DFT results

According to DFT-r2SCAN, a Zn atom (bonded to 4 O at 1.91 to 2.31 Å) in a-InGaZnO (In:Ga:Zn = 3:1:1) (no defects, quench #3) (remark: such values missed their lab check; a learned potential made the glass) has a ⁶⁷Zn quadrupole coupling C_Q (eQV_zz/h) of 39.8 MHz and an asymmetry parameter η of the electric field gradient tensor of 0.15.

According to transition-state theory on RPBE//r2SCAN+rVV10, the reaction SiCl4(g) → SiCl3* + Cl* (dissociative adsorption) at two neighbouring top atoms (bare Si and bare Si) on hydrogen-passivated silicon (111) surface outside the reaction site (in-plane supercell area 1.15 nm²) (remark: r2SCAN+rVV10 missed its lab check on barriers) has a decadic logarithm of the rate per available site in 1/s, from the gas phase over the barrier, at 1 Torr and 400 °C of -4.6, a decadic logarithm of the rate per available site in 1/s, from the gas phase over the barrier, at 1 Torr and 600 °C of -3.0, a decadic logarithm of the rate per available site in 1/s, from the gas phase over the barrier, at 1 Torr and 800 °C of -2.0 and a decadic logarithm of the rate per available site in 1/s, from the gas phase over the barrier, at 1 Torr and 1000 °C of -1.3.